Calculations on HfAuIn (F$\bar{4}$3m) (+2% biaxial strain in the (001) plane, other dimensions held) with r2SCAN yield a theoretical band gap of 0.4 eV.